Simulation summary

At the hybrid DFT (HSE06) level, a (110) slab of Zr₂Pt₂GaBi [I4̄2d] (6.7 Å thick film) (remark: doubtful) shows a work function φ of 3.96 eV. At the BEEF-vdW level, the (110) surface of SiN2 [Pa-3] (4.7 Å film) (remark: doubtful: it includes the strain energy of another functional's geometry) shows a surface energy of 4.43 J m⁻². At the r2SCAN+rVV10 level, rhenium replacing tantalum in wolframite-type gallium tantalate [P2/c] (1-in-4 replacement) shows a calculated energy gap between occupied and unoccupied states of 0.616 eV. According to SevenNet-0 (machine-learned potential), Nb5VW4 [P4/mmm] has an average volume per atom of 16.8 Å³/atom. At the DFT (r2SCAN) level, Ti₂NbAl₃ [Cmmm] shows an a-axis length of 3.978 Å, a cell parameter along the b axis of 11.94 Å, a cell length c of 4.093 Å, a ρ_calc of 4.605 g/cm^3, a ⟨dNN⟩ of 2.807 Å and a minimum nearest-neighbour distance of 2.786 Å. At the SCAN+rVV10 level, CsH₄MnO₂F₄ [C2/c] shows a maximum site-projected spin moment of 3.684 μB. At the SevenNet-l3i5 (machine-learned potential) level, La₂Pd₂Sn [P4/mbm] shows an average volume per atom of 24.9 Å³/atom. At the DFT (PBEsol) level, a slab model of the (112̄0) surface of Sc₂AsSe (approximately 10 Å thick, {110} in cubic notation) shows a work function φ of 3.47 eV. At the PET-OMat-S+D3(BJ) (machine-learned potential) level, Hf₂PtS₄Se₂ [P3m1] shows an elastic tensor component C44 of 16.23 GPa and a Poisson's ratio (Voigt–Reuss–Hill average) of 0.224. According to DFT (LDA), IrRh₃Al₁₂ [Imm2] has a DOS near EF (about ±0.4 eV) of 0.222 states/eV per atom. According to sX-LDA, a slab model of the (001) surface of TiSe₂ (titanium diselenide) (with a thickness of about 8 Å) has a CBM depth below vacuum of 5.63 eV. According to HISS, a (110) slab of Pt₃Ag₂ [I4/mmm] (5.9 Å thick film) has a DOS near EF (about ±0.2 eV) of 0.510 states/eV per atom. According to optPBE-vdW, a neutral sulfur vacancy defect (next to 1 Hf and 2 V) in a sheet of HfVS₂Se₂ (36-atom supercell) (remark: doubtful) has a work function φ of 5.54 eV. According to HSEsol, neutral arsenic on the selenium site in a sheet of AsSeCl (36-atom supercell) (remark: doubtful) has a net spin magnetisation per cell of 1 μB. At the DFT (PBEsol) level, a slab model of the (100) surface of K₂MgGeSe₄ (about 12 Å thick, orientation given in the ordered crystal's axes, with tellurium in place of the outermost selenium) shows a valence band maximum below the vacuum level of 5.70 eV. At the DFT (PBEsol) level, MoFePtNi [I4̄m2] shows a DOS near EF (about ±0.2 eV) of 0.969 states/eV per atom, an average vF of 2.832 10⁵ m/s, a spin polarization around the Fermi energy of -28.36 %, a GH of 111.2 GPa, a polycrystalline Young's modulus (Hill) of 291.5 GPa and an elastic tensor component C11 of 319.6 GPa. At the WC level, a (010) slab of Pt₅NiGe₃ [Amm2] (5.8 Å thick film) shows a calculated energy gap of 0.00 eV. According to DFT (LDA), titanium replacing copper in Cu₃AsS₄ [P4̄3m] (1-in-12 replacement) (remark: doubtful: the average over energy may be far from the value at the Fermi level itself, and can even change the other way) has a DOS near EF (about ±0.4 eV) of 0.383 states/eV per atom. According to DFT (r2SCAN), cobalt replacing tungsten in Ba₂WO₅ [Pnma] (1-in-4 replacement) has an a-axis length of 7.365 Å, a cell parameter along the b axis of 5.704 Å, a cell length c of 11.46 Å, an average distance from the dopant site to its 6 nearest neighbors of 1.875 Å and a lattice volume change on a per-atom basis of -1.908 %. At the DFT (PBEsol) level, a (010) slab of Mg₂HgS₃ [Fdd2] (6.1 Å thick film) shows a CBM depth below vacuum of 3.83 eV. According to DFT (r2SCAN), gallium replacing lead in RbPbAs [P6₃mc] (1-in-8 replacement) has an a-axis length of 4.365 Å, a cell length c of 12.97 Å, an average distance from the dopant site to its 3 nearest neighbors of 2.439 Å and a lattice volume change on a per-atom basis of 0.123 %. At the optB88-vdW level, Ta2W2MoS10 [Cm] shows a calculated energy gap of 0.00 eV. At the PET-OMat-S (machine-learned potential) level, ZnSn₄ [Ccce] shows a formation energy per atom of 0.06 eV atom⁻¹. At the GAM level, U₃ReO₁₂ [Im3̄m] (remark: doubtful) shows a calculated energy gap of 0.00 eV. According to r2SCAN+rVV10, Ni₆In₂N [Fm3̄m] has a DOS near EF (about ±0.2 eV) of 0.576 states/eV per atom. According to DFT (r2SCAN), iron replacing manganese (site 1 of 2) in Mn₃Ge [I4/mmm] (1-in-24 replacement) has a DOS near EF (about ±0.4 eV) of 0.552 states/eV per atom, a spin polarization around the Fermi energy of -23.67 %, a net spin magnetisation per cell of 10.66 μB and a maximum site-projected spin moment of 3.734 μB. At the BLYP level, the (001) surface of CsO4Br [I41/amd] (7.4 Å film) (remark: doubtful: it includes the strain energy of another functional's geometry) shows a surface energy of 0.03 J m⁻². According to DFT (r2SCAN), a (101) slab of Zr₄ZnSb [P4/mcc] (8.6 Å thick film) has a work function φ of 3.61 eV. According to r2SCAN+rVV10, molybdenum replacing zinc in wurtzite zinc oxide (1-in-18 replacement) has a calculated largest energy gap near the Fermi level of 1.264 eV and a calculated energy gap between occupied and unoccupied states of 0.000 eV. Experimentally, undoped ZnO (P63mc) has a band gap of 3.37 eV (300 K). At the DFT (LDA) level, boron replacing nitrogen in V₃Ga₂N [P4₁32] (1-in-4 replacement) shows a DOS near EF (about ±0.4 eV) of 0.611 states/eV per atom. At the hybrid DFT (HSE06) level, a (100) slab of CoNbGe₂ [P4/nmm] (9.2 Å thick film) shows a DOS near EF (about ±0.2 eV) of 0.365 states/eV per atom. According to DFT (r2SCAN), a (110) slab of MgNb₂Rh₃ [P4/mmm] (4.1 Å thick film) has a ⟨dNN⟩ of 2.622 Å, a z_max − z_min of the slab's atomic positions of 2.312 Å and a minimum nearest-neighbour distance of 2.525 Å.